Computed values

compound; symmetry; case; method; shear modulus (Hill average) [GPa]; Young's modulus (Hill average) [GPa]; elastic constant C11 [GPa]; elastic constant C12 [GPa]; elastic constant C13 [GPa]; elastic constant C33 [GPa]
tetragonal ZnAu; P4/mmm; with the lattice vectors of TaAu; PET-OMat-S (machine-learned potential); 6.78; 19.74; 95.10; 60.81; 64.24; 83.26